{"compound": "InVSe2", "space_group": "P-6m2", "method": "MACE-MPA-0 (machine-learned potential)", "V/N [Å3/atom]": 22.7}